Within RPBE, a single Ru adatom on the Co_0.75Cu_0.25 top layer of Co(0001) (remark: the added element's arrangement is assumed) is found to have a nearest-neighbour distance to Co at the preferred adsorption site of 2.37 Å, a height h at the preferred adsorption site, above the top atom of the clean surface of 1.62 Å, a net Bader charge at the lowest-energy adsorption site of -0.11 e and a magnitude of the Hirshfeld atomic spin population N↑ − N↓ of the adatom at the minimum-energy site of 2.03 Bohr magnetons. Within harmonic transition-state theory on rev-vdW-DF2, the surface reaction CHCHCHCHCCHC(ads) + O(ads) → CCHCHCHCCHC(ads) + OH(ads) on Ni(111) (remark: this method missed its lab check on barriers) is found to have a log10 of the forward rate constant in s⁻¹ at 200 °C, per site at unit coverages of 1.6, a log10 of the forward rate constant in s⁻¹ at 300 °C, per site at unit coverages of 3.7, a log10 of the forward rate constant in s⁻¹ at 400 °C, per site at unit coverages of 5.1 and a log10 k_b (s⁻¹ per site, unit coverages) at 300 °C of 4.6. NHNH adsorbed on N/Ti-terminated TiN(100) was studied in RPBE//rev-vdW-DF2 (remark: the same calculation in rev-vdW-DF2 missed its lab check on binding energies), where its free energy of adsorption with harmonic vibrational contributions at 200 °C and 10 Pa equals -0.04 eV, its free energy of adsorption with harmonic vibrational contributions at 300 °C and 10 Pa equals 0.22 eV and its free energy of adsorption with harmonic vibrational contributions at 400 °C and 10 Pa equals 0.47 eV. Within a collision-limit estimate on CCSD(T)//PBE0-D3(BJ), the gas-phase reaction SiH(OMe)3 → Si(OMe)3 + H (remark: not checked against measurements) is found to have a log10 of an upper bound on the high-pressure rate constant in s⁻¹ at 200 °C of -28.7, a log10 of an upper bound on the high-pressure rate constant in s⁻¹ at 300 °C of -20.8 and a log10 of an upper bound on the high-pressure rate constant in s⁻¹ at 400 °C of -15.2.